DFT results

compound & system & functional & remark & result \\
\hline
methylated a-SiO2 representing SiOCH, with surface densities of 2.8 nm⁻² for Si-CH3 and 1.4 nm⁻² for OH & reaction [C4H12NSi]* + RuCpEt(CO)2 → [C4H12NSi]Ru(C5H5)Et(CO)* + CO (RuCpEt(CO)2 = dicarbonyl(cyclopentadienyl)(ethyl)ruthenium) at a full inhibitor layer of bis(dimethylamino)dimethylsilane (bound by SiMe2(NMe2)2 + H* → SiC4H12N* + C2H7N; 0.7 per nm²), simulation cell cross-section 1.45 nm² & rev-vdW-DF2//r2SCAN+rVV10 & not checked against measurements; from a constrained structure, not a true saddle; one patch of a glass that a learned potential made; the slab may have a lower form & transition-state energy (relative to the separated reactants) 1.90 eV; activation barrier (from the adsorbed state) 2.49 eV \\
bare W(110) & reaction Mo(CO)6 → Mo(CO)6* (between the inhibitors) at a full inhibitor layer of isopropanol (bound by iPrOH → C3H7O* + ½ H2; 4.0 per nm²), 1.48 nm² cell & r2SCAN+rVV10 & not checked against measurements; the inhibitors move aside, over an unknown barrier; the top may be a constrained point on the way into the layer & transition-state energy (relative to the separated reactants) 0.77 eV; activation barrier (from the adsorbed state) 1.23 eV \\
amorphous Si3N4, surface groups: 4.3 NH2/nm² + 4.3 NH/nm² & reaction [C2HN3]H* + RuO4 → [C2HN3]ORuO2(OH)* at a full inhibitor layer of 1,2,4-triazole (bound by triazole + NH2* → C2H2N3* + NH3; 3.4 per nm²), simulation cell cross-section 1.16 nm² & optB88-vdW//r2SCAN+rVV10 & not checked against measurements; its edge-sharing tetrahedra may be unusually reactive; one patch of a glass that a learned potential made; the slab has a lower form & transition-state energy (relative to the separated reactants) 0.58 eV; activation barrier (from the adsorbed state) 1.26 eV; reaction energy (from the separated reactants to the adsorbed products) -1.41 eV \\
amorphous Al2O3 surface bearing 7.2 OH groups per nm² & reaction Mo(CO)6 → Mo(CO)5* + CO at a full inhibitor layer of pivalic acid (bound by tBuCOOH + OH* → C5H9O2* + H2O; 3.6 per nm²), simulation cell cross-section 1.11 nm² & rev-vdW-DF2//r2SCAN+rVV10 & not checked against measurements; from a constrained structure, not a true saddle; one patch of a glass that a learned potential made; the slab has a lower form & transition-state energy (relative to the separated reactants) 5.82 eV; activation barrier (from the adsorbed state) 6.13 eV \\
clean Ru(0001) & reaction Hf(NEtMe)4 → Hf(NEtMe)3* + NEtMe* (Hf(NEtMe)4 = tetrakis(ethylmethylamido)hafnium) at a full inhibitor layer of butylphosphonic acid (bound by BuPO3H2 → PC4H10O3* + ½ H2; 5.7 per nm²), simulation cell cross-section 1.57 nm² & optB88-vdW//r2SCAN+rVV10 & not checked against measurements; a surface atom is drawn up, over an unknown barrier; the reference layer relaxed to a lower form; the top may be a constrained point on the way into the layer & transition-state energy (relative to the separated reactants) 6.10 eV; shift of the transition-state energy by the inhibitor (inhibited less uninhibited surface, each at its best site) 8.41 eV \\
amorphous HfO2 surface bearing 6.7 OH groups per nm² & reaction [C4H4N]* + Hf(NMe2)4 → NMe2* + [C4H4N]Hf(NMe2)3 (Hf(NMe2)4 = tetrakis(dimethylamido)hafnium) at a full inhibitor layer of pyrrole (bound by pyrrole + OH* → C4H4N* + H2O; 3.3 per nm²), simulation cell cross-section 1.19 nm² & rev-vdW-DF2//r2SCAN+rVV10 & not checked against measurements; from a constrained structure, not a true saddle; one patch of a glass that a learned potential made; the constraint may raise the top & transition-state energy (relative to the separated reactants) 0.64 eV; activation barrier (from the adsorbed state) 1.48 eV \\